Ru(0001) surface with a 1/4 ML p(2×2) oxygen adlayer in hcp hollow sites, Pt atom (bonded to 5 C, and to O of the surface) of intact adsorbed Pt(MeCp)Me3, coverage 0.99 per nm²
functional: r2SCAN ΔSCF on r2SCAN+rVV10 geometries
remark: its lab check passed, but had no case like this; partly dissociated, with a bond stretched by over 18%; its calibration, in a metal, may not carry over; less sure for a transition metal in a compound
binding energy of the Pt 4f7/2 photoemission line (zero at the Fermi level, calibrated using one measured line): 73.09 eV

bare Pt(111) surface, surface Pt atom (bonded to 9 Pt, and to 2 C of the adsorbate; 0.2 Å above the adsorbate-free surface's top heavy atom; one of 2 alike) beside the adsorbed product of the step RuCp2 → Ru(C5H5)* + C5H5*, coverage 0.94 per nm²
functional: RPBE ΔSCF on r2SCAN+rVV10 geometries
remark: its lab check passed, but had no case like this; the program warned about the relaxation's electronic state; the product may have lower forms
binding energy of the Pt 4f7/2 photoemission line (zero at the Fermi level, calibrated using one measured line): 71.60 eV
Pt 4f7/2 binding energy shift relative to the substrate peak: 0.53 eV